Simulation summary

HSE06 on r2SCAN geometries run on InGaZnO₄ (amorphous, quench rate = 3 K/ps), O atom (bonded to 1 In, 1 Ga and 1 Zn; 3.08 Å from the defect) at an O vacancy with one H 3.7 Å away (charge -1; as H on metal; the missing O was bonded to 1 In, 1 Ga and 2 Zn; the metals nearest to the vacant site are Ga at 1.2 Å, Ga at 1.7 Å, Ga at 2.8 Å, Zn at 3.0 Å and In at 3.3 Å) (remark: such values missed their lab check; a learned potential made the glass; it may ionize in a larger cell; metals trap two of the electrons, and in HSE06 such forms are almost never as stable as charge +1) finished: nuclear quadrupole coupling constant C_Q of ¹⁷O = 5.46 MHz
binary-encounter-Bethe (BEB) theory on G0W0 levels//ωB97X-D3(BJ) run on gaseous CoF2Cl, name: chlorodifluorocobalt (remark: not checked against measurements) finished: 200 eV total electron ionisation (EI) cross-section = 7.55 Å², 500 eV total electron ionisation (EI) cross-section = 5.01 Å², 1000 eV total electron ionisation (EI) cross-section = 3.21 Å²
harmonic transition-state theory on optB88-vdW//rev-vdW-DF2 run on surface reaction CHC(ads) → C2(ads) + H(ads) on ScSi(010) with mixed Sc/Si termination (c < a < b) (remark: the same calculation in rev-vdW-DF2 missed its lab check on barriers) finished: log10(k_f/s⁻¹) at 200 °C = 4.5, log10(k_f/s⁻¹) at 300 °C = 6.0, log10(k_f/s⁻¹) at 400 °C = 7.0, log10 of the site-normalized backward rate constant in s⁻¹ at unit coverages, 300 °C = 3.7
r2SCAN ΔSCF run on amorphous In-Ga-Zn oxide (In:Ga:Zn = 4:2:3), O atom (neighbours Ga at 1.91 Å (which has 4 O), Zn at 2.00 Å (3 O), In at 2.13 Å (5 O); 2.35 Å from the defect) at an O vacancy with one H 3.7 Å away (charge -1; as H on metal; the missing O was bonded to 1 In, 1 Ga and 2 Zn; the metals nearest to the vacant site are Zn at 1.6 Å, In at 2.0 Å, In at 2.2 Å, Zn at 2.3 Å and Ga at 3.0 Å) (remark: not checked against measurements; a learned potential made the glass; it may ionize in a larger cell; metals trap two of the electrons, and in HSE06 such forms are almost never as stable as charge +1; without the cell's charged background, about 0.2 eV higher per unit of positive charge) finished: O 1s chemical shift in binding energy, referenced to the average of all O sites in the defect-free film = -0.37 eV
GGA-PBEsol run on β-Si₃N₄(0001) with 6.0 NH₂/nm² and 6.0 NH/nm², band of the scissor of NH2 bonded to Hf and Si (mixed with the scissor of NH2 bonded to Hf; 4 modes per cell) at the reacting site before the step N-HfCl2(NH2)* + NH3 → N-HfCl(NH2)2* + HCl (earlier: HfCl4 binds at N-H and loses Cl as HCl, then NH3 replaces the grafted group's Cl with NH2, releasing HCl), 1.5 nm² surface cell (remark: not checked against measurements; rough, from few k-points) finished: I_IR per cell (in-plane, x + y) = 31 km/mol
RPBE//rev-vdW-DF2 run on the reaction MoH2Cp2* + O* → MoH2(Cp)* + cyclo[CH(O)CHCHCHCH]* on Mo(321) precovered with 10.8 O per nm², 1.67 nm² cell (remark: an adsorbate's ring lies on the surface, and has nearly left its metal; an adsorbed state may be short-lived; it may split as it lands; the barrier may be far too high, as the path may not begin at the reactant's lowest pose; the layer rearranges into a higher form than its reference, and a lower one may exist; the barrier may be too low, as DFT didn't follow the whole path; DFT didn't follow the whole path) finished: transition-state energy relative to the separately adsorbed reactants = 2.57 eV
rev-vdW-DF2//r2SCAN+rVV10 run on InF3(01-12), ligand transfer F* + SiCl2(CH3)2 → Cl* + SiFCl(CH3)2, which hands Cl to a top In atom (originally bonded to 6 F), 1.17 nm² cell (remark: not checked against measurements) finished: energy of the most strongly bound state found relative to the separated reactants = -1.25 eV, reaction energy from the most stable bound state found to the separated products = 0.48 eV
PBEsol on HSE06 geometries run on zircon-type hafnium(IV) silicate, titanium-for-hafnium substitution complexed with an oxygen-site vacancy, Q = -1, S = 1/2, point group ~Cs finished: total hafnium spin population = 0.01 electrons, total oxygen spin population = 0.07 electrons, total silicon spin population = 0.00 electrons, total titanium spin population = 0.92 electrons
r2SCAN with semicore states run on amorphous GaZnO_x (Ga/Zn = 1/5), O atom (bonded to 1 Ga and 2 Zn at 1.84 to 1.94 Å), quenched sample no. 3, free of defects (remark: such values missed their lab check; a learned potential made the glass; the sign means little, as η is near 1) finished: nuclear quadrupole coupling constant C_Q of ¹⁷O = -4.34 MHz
r2SCAN with HSE06 band edges run on Ga3AlP4 (P-43m), N on P's site, an ordered alloy, in the growth that favours it most, with chemical potentials relative to the elements of -1.76 eV for N and 0 eV for P (remark: not checked against measurements) finished: formation energy in the 0 charge state with the Fermi level at the valence band maximum = 2.58 eV, defect formation energy at mid-gap = 2.58 eV
r2SCAN+rVV10 run on Ge(110) capped by a monolayer of H, one on each topmost Ge, removal of one surface atom as GeH(g), 1.36 nm² supercell (remark: not checked against measurements; an upper bound) finished: ΔE_removal at the most favorable site found, with any ligands drawn from the surface = 5.27 eV
HSE06-D3(BJ)//r2SCAN+rVV10 run on solid Y₂O₃ (Ia-3), etch reaction 1/2 Y2O3(s) + 3 HCl(g) + 2 N2H4(g) → YCl3(N2H4)2(g) + 1.5 H2O(g) (remark: only r2SCAN+rVV10 has a lab check's verdict) finished: overall ΔE per removed atom = -1.62 eV
B2GP-PLYP-D3(BJ)//ωB97X-D3(BJ) run on the gas-phase dissociation As(NHMe)3 → As(NHMe)2 + NHMe (remark: not checked against measurements) finished: BDE(0 K) = 2.74 eV
DD-PBE0 on HSE06 geometries run on ordered Hf₀.₅Zr₀.₅O₂ (Pc, #7), scandium-for-hafnium substitution complexed with a strontium-for-hafnium substitution, polar orthorhombic phase, Hf and Zr in alternate (001) planes, charge 0, spin 1/2, about C1 symmetry, nucleus: Hf with 7 O at 2.02 to 2.24 Å, 2.1 Å from the atom with the most spin (remark: a lower, rearranged state exists) finished: spin density integrated over the atom's Voronoi cell = -0.012 electrons
DD-RSH-CAM run on alpha-gallium sesquioxide, cobalt-for-gallium substitution (remark: less sure for a partly filled d or f shell; the host's gap may be too wide; this method missed its lab check) finished: (2+/0) transition level above the valence band = 1.36 eV, (2+/0) transition level below the conduction band = 4.53 eV, (0/1-) acceptor level above the valence band = 3.30 eV, (0/1-) acceptor level below the conduction band = 2.59 eV
PBE0-D3(BJ)/SMD//B3LYP-D4 run on process HF + SiF₃(SiH(SiH₃)₂) → SiF₄ + SiH₂(SiH₃)₂ in the aqueous phase, 1 M in pure H2O, no dissociation, no explicit solvent waters (remark: checked against only a few measurements; the continuum hydrates HF too weakly) finished: reaction Gibbs energy Δ_rG at 25 °C = -105.1 kJ/mol